Hf3ScTi4Sb4 in I4mm, #107; DFT (LDA); density of states within about 0.4 eV of the Fermi level: 0.680 states/eV per atom
MoRh6Ga in P4/mmm, #123; DFT (r2SCAN); resistivity at 300 K: 15 μΩ cm